First-principles data

formula; symmetry; theory; remark; result
S2Se4Sn2Zr; C2/m, No. 12; optB86b-vdW; doubtful: the gap is so narrow that the bands may be inverted; direction-averaged hole mass mh (harmonic mean) 0.354 m_e
CaMgSe2; P4/mmm; AM05; -; "direction-averaged hole mass mh (harmonic mean) 0.319 m_e; total energy with respect to the R-3m structure 36.81 meV/atom"
Al6As5P; P3m1, No. 156; r2SCAN; -; direction-averaged hole mass mh (harmonic mean) 0.353 m_e
GePt3Si2Ti3; Imm2, No. 44; r2SCAN; -; direction-averaged hole mass mh (harmonic mean) 0.675 m_e
O6Sr5Zn; C2/m, No. 12; PBEsol; doubtful: two programs disagree under PBEsol; direction-averaged hole mass mh (harmonic mean) 1.099 m_e
AuOSeY; Cmme, No. 67; LDA (VWN); doubtful; direction-averaged hole mass mh (harmonic mean) 0.296 m_e
CuLaMgP2; P3m1, No. 156; MVS; -; direction-averaged hole mass mh (harmonic mean) 0.449 m_e
AlGaO3SZn; P1, No. 1; HISS; -; "direction-averaged hole mass mh (harmonic mean) 1.838 m_e; Hill shear modulus 45.08 GPa; Young's modulus (Voigt–Reuss–Hill average) 117.5 GPa; maximum phonon frequency at Γ (simulation cell) 761.3 cm^-1; energy relative to the composition-weighted average of ZnGaAlS4 and ZnGaAlO4 in their I-4 forms 28.40 meV/atom; Poisson's ratio (Hill) 0.303"
Cd3SeTe5Zn3; Cm, No. 8; r2SCAN+rVV10; -; direction-averaged hole mass mh (harmonic mean) 0.463 m_e
CdO4Y2; Cmcm, No. 63; LDA; -; direction-averaged hole mass mh (harmonic mean) 0.959 m_e
LaNbS4; P2/c; r2SCAN+D3(BJ); doubtful; direction-averaged hole mass mh (harmonic mean) 0.619 m_e
Pb3S2Se; Immm, No. 71; MS1; doubtful; direction-averaged hole mass mh (harmonic mean) 0.131 m_e